Within GGA-PBEsol, Au₄PdSn (space group P1̄, no. 2) is found to have an average DOS within approximately ±0.4 eV of the Fermi level of 0.340 states/eV per atom and an ω_max(Γ) of the simulation cell of 149.7 cm-1.